Computed values

r2SCAN gives GaMg2CaN3 in P63mc, #186 an E_form of -0.88 eV per atom. r2SCAN+rVV10 gives perovskite rubidium trifluoromanganate in Pm-3m, #221 an E_form of -3.04 eV per atom. HSEsol predicts that Na2PdC2 in P-3m1 has an E_form of 0.02 eV per atom. PBE gives hexagonal Laves phase Os2Gd an E_form of -0.24 eV per atom. r2SCAN+rVV10 gives TlMgBr3 in Pnma an E_form of -1.39 eV per atom. PBE gives ZnMnO3 in R-3 an E_form of -1.58 eV per atom. r2SCAN+rVV10 predicts that Ba4O(IO6)(OH) in Amm2 has an E_form of -2.16 eV per atom. r2SCAN+U gives Cs2CaFeHf2F14 in Amm2 an E_form of -3.73 eV per atom. r2SCAN+U predicts that Mo2WO6 in P42nm, #102 has an E_form of -2.08 eV per atom. PBE predicts that Ni2GaAlSn in P3m1 has an E_form of -0.36 eV per atom. r2SCAN gives In3Pt3Mg2Nd in Amm2, #38 an E_form of -0.77 eV per atom. r2SCAN+rVV10 predicts that ZrBaTe3 in Pnma, #62 has an E_form of -1.48 eV per atom. HSEsol gives vacancy-ordered double perovskite rubidium hexabromopalladate(IV) an E_form of -1.10 eV per atom. r2SCAN gives InDy2Ge2 in P4/mbm, #127 an E_form of -0.81 eV per atom. r2SCAN+U gives Ti2CuO5 in Cc, #9 an E_form of -2.60 eV per atom. r2SCAN predicts that RuMnBiO6 in P312, #149 has an E_form of -1.50 eV per atom. r2SCAN+U gives FeBa2SbO6 in Cmmm, #65 an E_form of -2.41 eV per atom. PBE predicts that SnCuLu in F-43m, #216 (spin polarisation off) has an E_form of -0.54 eV per atom. r2SCAN+rVV10 gives Zn2WCs2As4 in P42/mcm, #132 an E_form of -0.44 eV per atom. r2SCAN+rVV10 predicts that LuK2RbBr6 in Pc, #7 has an E_form of -2.05 eV per atom. r2SCAN predicts that PtRh3Y2Si4 in P4mm, #99 has an E_form of -1.17 eV per atom. r2SCAN gives LuNi4As2 in P42/mnm an E_form of -0.62 eV per atom. r2SCAN gives Ta4WC3 in Cmcm (no spin) an E_form of -0.51 eV per atom. PBE gives K2MnCrS4 in I-4 an E_form of -0.85 eV per atom. r2SCAN+U predicts that NiAgF3 in Cmcm, #63 has an E_form of -1.86 eV per atom. r2SCAN gives AlReFe2 in P4/mmm, #123 an E_form of -0.14 eV per atom. PBE predicts that SnSc2 in Pnma, #62 has an E_form of -0.58 eV per atom. PBEsol predicts that Nb9Ti4 in I4/m, #87 has an E_form of 0.03 eV per atom. HSEsol predicts that RbLuHfO4 in Pmmn has an E_form of -3.24 eV per atom. PBE gives LuAsO4 (lutetium orthoarsenate) in I41/amd, #141 an E_form of -2.32 eV per atom. r2SCAN gives SiB4O8 in R3, #146 an E_form of -2.60 eV per atom. r2SCAN+rVV10 predicts that TaPO2N2 in I41md, #109 has an E_form of -1.80 eV per atom.